First-principles data

When NiCoO2 in R-3m (on the lattice of PtCoO2) is calculated with r2SCAN (remark: without LO-TO splitting), the top zone-centre optical mode is 619 cm⁻¹.